Simulation summary

With DFT-HSE06, we obtain for nitrogen incorporated on the oxygen sublattice next to nitrogen incorporated on the oxygen sublattice (N_O–N_O) in zincite (ZnO) (charge -1, spin 1/2, about Cs symmetry, nucleus: Zn with 1 N at 1.94 Å and 3 O at 1.99 to 2.02 Å, 1.94 Å from the atom with the most spin, mean of 2 alike) (remark: the isotropic part lacks core polarization) an isotropic hyperfine coupling constant of ⁶⁷Zn of 1.40 MHz and an axial component (A∥ − A_iso)/2 of the ⁶⁷Zn hyperfine tensor of 2.84 MHz.